Calculations on a Si dangling bond (backed by two C and one N) near the interface of nitrided SiO2 on 4H-SiC(11-20) (0.7 Å into the 4H-SiC from interface 2) with TASK (remark: one site in one model; the same calculation in HSE06 failed its lab check) yield a transition level above valence band of 4H-SiC (+1/0) of 1.07 eV and a transition level above valence band of 4H-SiC (0/-1) of 2.63 eV.